DFT results

| Compound | Space group | System | Theory | Result |
|---|---|---|---|---|
| orthorhombic Co3Pt3Al2 | Fmmm, #69 | - | DFT (PBEsol) | formation energy from the elements -0.5 eV/atom |
| Sr3ZrTi2O9 | P-3m1 | -3% uniaxial strain along [0001] | rigid-ion Morse (force field) | E_strained − E_unstrained 9.487 meV/atom; σ (uniaxial, tension positive) -7.922 GPa |
| ZrNbRe2 | C2/m | - | DFT (r2SCAN) | ⟨dNN⟩ (Zr site, 8-fold coordination) 2.793 Å |
| Fe11Ni | P-6m2 | - | PET-OMat-S (machine-learned potential) | lowest zone-center optical phonon frequency (negative if imaginary) 47.75 cm^-1 |